Simulation summary

[rev-vdW-DF2] Ru(CH₂CHCHCH₂)(CO)₃* → Ru(CH₂CHCHCH₂)(CO)₂* + CO* on NH-precovered Ru(0001) (7.5 NH/nm²), surface cell area 1.59 nm² (remark: this method missed its lab check on clean surfaces' barriers; a ligand is bound by another atom than usual; the layer has a lower arrangement that the search missed): ETS − EIS, with the adsorbed reactant as initial state = 0.17 eV
[HSE06 (relaxed in HSE06)] single hydrogen atom at an oxygen vacancy site in amorphous In-Ga-Zn oxide, cation ratio In:Ga:Zn = 2:1:2 (remark: a learned potential made the glass; not checked against measurements; in r2SCAN it would probably ionise first at some sites): σ of the lowest single-hop energy barrier over sites, metal-bound H → hydroxyl, charge +1 = 0.27 eV
[rev-vdW-DF2] bilayer of α-In2Se3-type Al2Te3 (fourfold side down) sliding from AbBcA BaAcB to AbBcA CbBaC stacking, stacking order: bottom → top, anions: uppercase (remark: not checked against measurements): lattice const. (fixed to the 1L value) = 4.094 Å
[r2SCAN + T-matrix and Boltzmann transport] zinc blende boron monophosphide, H_P, charge state +2, off-center H, free-carrier scattering neglected (remark: this method missed its lab check on dopants that give free carriers): κL at 300 K with 1 × 10¹⁷ defects/cm³ = 470 W m⁻¹ K⁻¹, lattice thermal conductivity κL (300 K, 1e18 defects/cm³) = 449 W m⁻¹ K⁻¹, phononic thermal conductivity at 300 K with 1 × 10¹⁹ defects per cubic centimetre = 333 W m⁻¹ K⁻¹, lattice thermal conductivity (LTC) with 1 × 10^20 defects/cm^3 at T = 300 K = 137 W m⁻¹ K⁻¹
[ωB97M-V//ωB97X-D3(BJ)] product complex for the gas-phase ligand-exchange reaction TiI₄ + In(CH₃)₃ → Ti(CH₃)I₃ + In(CH₃)₂I, total electron spin 0 (remark: not checked against measurements): enthalpy minus the summed enthalpies of the isolated reactants, all at 298 K = -81.1 kJ mol⁻¹
[HISS] vacant Ge site near the boundary between SiO₂ and a Ge(001) substrate, Δz = 2.0 Å into Ge from interface 1, site with coordination 4 (all Ge) (remark: one site in one model; not converged with the cell's size; the same calculation in HSE06 missed its lab check): trap energy ET − EV for the 0/-2 transition, referenced to the Ge valence band = 0.35 eV
[HSE06 on r2SCAN geometries] amorphous phase of In-Ga-Zn-O with 1:3:6 cation stoichiometry, O atom (bonded to 2 Ga and 1 Zn; 2.64 Å from the defect) at an O vacancy holding one H (charge -1; as H on metal; the missing O was bonded to 1 Ga and 3 Zn; nearest metals Zn at 1.7 Å, Ga at 1.8 Å, Zn at 2.1 Å, Zn at 2.1 Å and Ga at 3.4 Å) (remark: such values missed their lab check; a learned potential made the glass; it may ionize in a larger cell; metals trap two of the electrons, and in HSE06 such forms are almost never as stable as charge +1): ¹⁷O quadrupole coupling constant (C_Q) = 4.76 MHz
[optB86b-vdW] 5-layer MoSe₂ with AbA BcB CaC AbA CaC stacking, stacking order: bottom → top, anions: uppercase (remark: not checked against measurements; sensitive to the choice of valence shells): interlayer distance between the facing atomic planes of layers 1 and 2 from the bottom = 3.167 Å, interlayer distance between the facing atomic planes of layers 2 and 3 from the bottom = 3.168 Å, interlayer distance between the facing atomic planes of layers 3 and 4 from the bottom = 3.167 Å, interlayer distance between the facing atomic planes of layers 4 and 5 from the bottom = 3.166 Å
[CCSD(T)//ωB97X-D3(BJ)] gas-phase ion-pair formation e⁻ + PMe2(SiMe3) → PMe(SiMe3)⁺ (rearranged) + CH3⁻ + e⁻ (remark: not checked against measurements): thermodynamic threshold energy at 0 K = 10.05 eV
[HSE06 ΔSCF on r2SCAN+rVV10 geometries] hydroxylated bixbyite In2O3(111), with 3.4 bridging OH per nm², surface In atom (bonded to 5 O, and to N of the adsorbate; 1.6 Å below the adsorbate-free surface's top heavy atom) beside the adsorbed product of the step O-H* + SiH(NMe2)3 → O-SiH(NMe2)2* + HNMe2, coverage 0.56 per nm² (remark: its lab check passed, but had no case like this; its calibration, in a metal, may not carry over; the product may have lower forms): EB(In 3d5/2) (adsorbate-free surface E_vac = 0, calibrated to one experimental line) = 448.53 eV
[r²SCAN] diffusion of the interstitial C along the (103)[010] symmetric tilt grain boundary in C11b WSi2 (remark: not checked against measurements): diffusion barrier along [010] = 2.24 eV, diffusion barrier along [3̄01] = 3.17 eV, minimum migration barrier over directions, relative to the bulk value = 1.36 eV, migration barrier in the easiest direction minus the bulk's, plus the segregation energy = -1.38 eV
[HSE06+D3(BJ)//r2SCAN+rVV10] Ti_2/hydroxylated α-Al₂O₃(0001) with 15.3 μ-OH per nm², lowest-energy configuration found, surface reaction allowed (remark: the same calculation in r2SCAN+rVV10 missed its lab check; includes the adatoms' reaction with the surface's H; it reacts with the surface, and a lower structure may well be missing): Eb/n relative to isolated adatoms (positive = attractive) = -1.22 eV